First-principles data

* underdense amorphous InGaZnO$_4$ of density 5.24 g/cm³, Zn atom (bonded to 3 O and 1 H; to 4 O without the defect; 1.72 Å from the defect) at interstitial H (charge -1; as H on metal; nearest metals Zn at 1.6 Å, Zn at 1.7 Å, Ga at 3.0 Å, In at 3.1 Å and Zn at 3.1 Å): DFT (r2SCAN) (remark: not checked against measurements; a learned potential made the glass; usually not the lowest form at this charge; includes a lasting rearrangement of the glass; without the cell's charged background, about 0.2 eV higher per unit of positive charge; with the core hole its sign may differ) initial-state zinc 1s core-electron binding energy minus its mean value in the film without defects 0.00 eV, initial-state chemical shift of the Zn 1s XPS binding energy from the same atom's defect-free value 0.08 eV
* amorphous In-Zn-O with In:Zn = 1:3, Zn atom (bonded to 4 O; 3.19 Å from the defect) at interstitial H (charge -1; as H on metal; nearest metals Zn at 1.7 Å, Zn at 1.7 Å, Zn at 2.6 Å, In at 3.0 Å and Zn at 3.1 Å): DFT (r2SCAN) (remark: not checked against measurements; a learned potential made the glass; usually not the lowest form at this charge; includes a lasting rearrangement of the glass; without the cell's charged background, about 0.2 eV higher per unit of positive charge; with the core hole its sign may differ) initial-state zinc 1s core-electron binding energy minus its mean value in the film without defects -0.14 eV, initial-state chemical shift of the Zn 1s XPS binding energy from the same atom's defect-free value 0.02 eV